Computed values

CaMg6Y2 [P-31m], neutral native Mg interstitial, 54-atom cell, from the pure elements | PET-MAD-S 1.6 (machine-learned potential) | formation enthalpy 0.3 eV